NbN [P-62m], partner: Zn(0001); r²SCAN+rVV10; adhesion energy per unit area on Zn(0001) calculated with r2SCAN+rVV10 2.10 J/m2; wetting ratio with the zinc (0001) surface calculated using r2SCAN with the rVV10 van der Waals correction 1.76
ZrTaB4 [P6/mmm], partner: Zn(0001); r²SCAN+rVV10; adhesion energy per unit area on Zn(0001) calculated with r2SCAN+rVV10 3.16 J/m2
Re4Nb3Zr [Im-3m], partner: Zn(0001); r²SCAN+rVV10; adhesion energy per unit area on Zn(0001) calculated with r2SCAN+rVV10 3.62 J/m2; wetting ratio with the zinc (0001) surface calculated using r2SCAN with the rVV10 van der Waals correction 3.04
AlRe6Zr6Si5 [P-6], partner: Zn(0001); r²SCAN+rVV10; adhesion energy per unit area on Zn(0001) calculated with r2SCAN+rVV10 3.60 J/m2; wetting ratio with the zinc (0001) surface calculated using r2SCAN with the rVV10 van der Waals correction 3.03
TaZrN2 [P63/mmc], partner: Zn(0001), face: (0 0 1); r²SCAN+rVV10; adhesion energy per unit area on Zn(0001) calculated with r2SCAN+rVV10 2.21 J/m2; wetting ratio with the zinc (0001) surface calculated using r2SCAN with the rVV10 van der Waals correction 1.85; interface energy with Zn(0001) (r2SCAN+rVV10) 1.23 J/m2
V2CrFe [Fm-3m], partner: Zn(0001); r²SCAN+rVV10; adhesion energy per unit area on Zn(0001) calculated with r2SCAN+rVV10 3.35 J/m2
InAuNb6 [P4/mmm], partner: Zn(0001), face: (1 1 0); r²SCAN+rVV10; adhesion energy per unit area on Zn(0001) calculated with r2SCAN+rVV10 2.92 J/m2; wetting ratio with the zinc (0001) surface calculated using r2SCAN with the rVV10 van der Waals correction 2.45; interface energy with Zn(0001) (r2SCAN+rVV10) -0.09 J/m2
AuAgHf6 [P4/mmm], partner: Zn(0001), face: (1 1 0); r²SCAN+rVV10; adhesion energy per unit area on Zn(0001) calculated with r2SCAN+rVV10 2.70 J/m2; wetting ratio with the zinc (0001) surface calculated using r2SCAN with the rVV10 van der Waals correction 2.27; interface energy with Zn(0001) (r2SCAN+rVV10) -0.02 J/m2